{"formula": "CuMnVO4", "sg": "Cmcm", "xc": "r²SCAN+U", "enthalpy of formation [eV atom⁻¹]": -1.93}
{"formula": "Ca2 Ni5 O12", "sg": "P-1, triclinic", "xc": "DFT-PBEsol", "cell volume per atom [Å3/atom]": 11.2}
{"formula": "Ag1 Ba2 O6 Te1", "sg": "I4/mmm, tetragonal", "xc": "DFT (r2SCAN)", "density ρ [g cm⁻³]": 6.87, "atomisation energy per atom [eV atom⁻¹]": 4.50}
{"formula": "defect chalcopyrite CdGa2S4", "sg": "I-4", "xc": "DFT (r2SCAN)", "incompressibility [GPa]": 44}
{"formula": "Ca1 Ni2 Zn3", "sg": "P6/mmm, hexagonal", "xc": "DFT-PBE", "incompressibility [GPa]": 88}
{"formula": "Al3 Ni3 Si4", "sg": "Im-3m, cubic", "xc": "DFT-PBE", "cell volume per atom [Å3/atom]": 13.7}
{"formula": "B6 Ca1 Mo2", "sg": "R-3m, rhombohedral", "xc": "DFT-PBE", "enthalpy of formation [eV atom⁻¹]": -0.40}
{"formula": "Gd3 In1 O6", "sg": "C2/m, monoclinic", "xc": "DFT (r2SCAN)", "enthalpy of formation [eV atom⁻¹]": -3.22}
{"formula": "K1 O8 P2 Ta1", "sg": "R-3, rhombohedral", "xc": "DFT (r2SCAN)", "computed electronic band gap [eV]": 4.27}
{"formula": "MgNiSi", "sg": "Cmcm", "xc": "derived from the RPA on formation and cohesion (on PBEsol's orbitals)", "RPA formation energy per Mg atom [eV]": -1.15}
{"formula": "Ba2MnO4F2·H2O", "sg": "P-42_1m, tetragonal", "xc": "r²SCAN+U", "remark": "the magnetic order is undecided", "magnetic moment per atom [μB per atom]": 0.00}
{"formula": "Ba3TiTc2O9", "sg": "P63/mmc", "xc": "r²SCAN linear response, mean field", "T_N^MFA (linear response) [K]": 647}